Computed values

3C-SiC, W-for-C substitution (WC), charge +2, W relaxed off the site, no free-carrier scattering, 1e20 defects/cm³ by PBEsol (partly with r2SCAN force constants) + T-matrix and Boltzmann transport (remark: the same calculation in r2SCAN missed its lab check on dopants that give free carriers; the defect's scattering is probably a little low; may not be converged in the phonon mesh; from a small supercell, whose images affect the defect strongly) -> lattice thermal conductivity suppression (1 − κL/κL,0) at room temperature 75 %, increase in inverse thermal conductivity at room temperature 6.3 m K/kW